Within r2SCAN, Ta5NbC4 in C2/m, monoclinic is found to have a Ta 5d partial density of states at the Fermi level per eV per Ta atom of 0.33, a Nb 4d partial density of states at the Fermi level per eV per Nb atom of 0.35 and a C 2p partial density of states at the Fermi level per eV per C atom of 0.064.
Within r2SCAN, Mn6Fe6GeSi3 in R-3m is found to have a Mn 3d partial density of states at the Fermi level per eV per Mn atom of 0.38, a Fe 3d partial density of states at the Fermi level per eV per Fe atom of 0.65, a Ge 4s partial density of states at the Fermi level per eV per Ge atom of 0.012, a Ge 4p partial density of states at the Fermi level per eV per Ge atom of 0.12 and a Si 3p partial density of states at the Fermi level per eV per Si atom of 0.087.
Y2Ir4GaSn3 in P-4m2 was studied in r2SCAN, where its Y 4d partial density of states at the Fermi level per eV per Y atom equals 0.86, its Ir 5d partial density of states at the Fermi level per eV per Ir atom equals 0.53, its Ga 4s partial density of states at the Fermi level per eV per Ga atom equals 0.040, its Ga 4p partial density of states at the Fermi level per eV per Ga atom equals 0.61, its Sn 5s partial density of states at the Fermi level per eV per Sn atom equals 0.038 and its Sn 5p partial density of states at the Fermi level per eV per Sn atom equals 0.40.
TaCo in R-3m, rhombohedral was studied in r2SCAN, where its Ta 5d partial density of states at the Fermi level per eV per Ta atom equals 0.77 and its Co 3d partial density of states at the Fermi level per eV per Co atom equals 0.76.
Sr2Pd2Sn in C2/c, monoclinic was studied in r2SCAN, where its Sr 4d partial density of states at the Fermi level per eV per Sr atom equals 0.51, its Pd 4d partial density of states at the Fermi level per eV per Pd atom equals 0.34, its Sn 5s partial density of states at the Fermi level per eV per Sn atom equals 0.035 and its Sn 5p partial density of states at the Fermi level per eV per Sn atom equals 1.00.
Within r2SCAN, Ba2ScPd3As4 in P-4m2, tetragonal is found to have a Ba 5d partial density of states at the Fermi level per eV per Ba atom of 0.16, a Sc 3d partial density of states at the Fermi level per eV per Sc atom of 0.43, a Pd 4d partial density of states at the Fermi level per eV per Pd atom of 0.33, an As 4s partial density of states at the Fermi level per eV per As atom of 0.018 and an As 4p partial density of states at the Fermi level per eV per As atom of 0.34.
LaYGa6 in P4/mmm was studied in r2SCAN, where its La 5d partial density of states at the Fermi level per eV per La atom equals 0.53, its La 4f partial density of states at the Fermi level per eV per La atom equals 0.15, its Y 4d partial density of states at the Fermi level per eV per Y atom equals 0.60, its Ga 4s partial density of states at the Fermi level per eV per Ga atom equals 0.096 and its Ga 4p partial density of states at the Fermi level per eV per Ga atom equals 0.32.
Sr2CaRh4As3 in P-4m2, tetragonal was studied in r2SCAN, where its Sr 4d partial density of states at the Fermi level per eV per Sr atom equals 0.26, its Ca 3d partial density of states at the Fermi level per eV per Ca atom equals 0.13, its Rh 4d partial density of states at the Fermi level per eV per Rh atom equals 0.46, its As 4s partial density of states at the Fermi level per eV per As atom equals 0.023 and its As 4p partial density of states at the Fermi level per eV per As atom equals 0.36.
FeCuSn4 in I4/mcm, tetragonal was studied in r2SCAN, where its Fe 3d partial density of states at the Fermi level per eV per Fe atom equals 0.55, its Cu 3d partial density of states at the Fermi level per eV per Cu atom equals 0.089, its Sn 5s partial density of states at the Fermi level per eV per Sn atom equals 0.044 and its Sn 5p partial density of states at the Fermi level per eV per Sn atom equals 0.20.
Within r2SCAN, ZrRuB4 in Pbam, orthorhombic is found to have a Zr 4d partial density of states at the Fermi level per eV per Zr atom of 0.35, a Ru 4d partial density of states at the Fermi level per eV per Ru atom of 0.61 and a B 2p partial density of states at the Fermi level per eV per B atom of 0.11.
Within r2SCAN, Pd7Ag in Fm-3m, cubic is found to have a Pd 4d partial density of states at the Fermi level per eV per Pd atom of 1.19 and an Ag 4d partial density of states at the Fermi level per eV per Ag atom of 0.10.
Within r2SCAN, Zr3Mn2Ag in P4/mmm is found to have a Zr 4d partial density of states at the Fermi level per eV per Zr atom of 0.87, a Mn 3d partial density of states at the Fermi level per eV per Mn atom of 0.41 and an Ag 4d partial density of states at the Fermi level per eV per Ag atom of 0.054.
YAu6Zn6 in Immm was studied in r2SCAN, where its Y 4d partial density of states at the Fermi level per eV per Y atom equals 0.78, its Au 5d partial density of states at the Fermi level per eV per Au atom equals 0.065 and its Zn 3d partial density of states at the Fermi level per eV per Zn atom equals 0.007.
Within r2SCAN, Ti5NbRh4 in P4/mmm, tetragonal is found to have a Ti 3d partial density of states at the Fermi level per eV per Ti atom of 1.04, a Nb 4d partial density of states at the Fermi level per eV per Nb atom of 0.91 and a Rh 4d partial density of states at the Fermi level per eV per Rh atom of 0.58.
Within r2SCAN, Y2ScRhAl3Ge2 in Amm2 is found to have an Y 4d partial density of states at the Fermi level per eV per Y atom of 0.44, a Sc 3d partial density of states at the Fermi level per eV per Sc atom of 0.55, a Rh 4d partial density of states at the Fermi level per eV per Rh atom of 0.26, an Al 3p partial density of states at the Fermi level per eV per Al atom of 0.16, a Ge 4s partial density of states at the Fermi level per eV per Ge atom of 0.011 and a Ge 4p partial density of states at the Fermi level per eV per Ge atom of 0.076.
Within r2SCAN, Pd6Ag2P in Fm-3m, cubic is found to have a Pd 4d partial density of states at the Fermi level per eV per Pd atom of 0.25, an Ag 4d partial density of states at the Fermi level per eV per Ag atom of 0.092 and a P 3p partial density of states at the Fermi level per eV per P atom of 0.37.